Calculated properties

According to DFT (r2SCAN), C diffusion along the Σ11 (332)[1-10] symmetric tilt grain boundary in bcc Mo (remark: this method missed its lab check) has an activation energy for migration of interstitial C along [1-10] of 2.16 eV and an activation energy for migration of interstitial C along [11-3] of 1.19 eV.